Calculated properties

formula; symmetry; theory; net magnetic moment [μB per atom]
Pu3NpK4O8; R-3m; r²SCAN+U; 0.56
FeHf3Ge3; C2/m; r²SCAN; 0.00
InFe2Hf3; P4/mmm; r²SCAN; 0.26
PaLaRb2S4; P2/m; r²SCAN+rVV10; 0.00
OsInMg2O6; R3; r²SCAN; 0.00
Cu3EuSe3; R-3; r²SCAN; 0.90
InCeCl4; C2/c; r²SCAN+U; 0.00
CuAg2SrF6; P21/c; r²SCAN; 0.10
Al4Cr2Hf; I4/mmm; r²SCAN; 0.00
Eu2SbH; P4/nmm; r²SCAN; 3.50
Rb3Sc3NpS8; R-3m; r²SCAN+rVV10; 0.00
MnAl6Si2; P-62m; r²SCAN; 0.00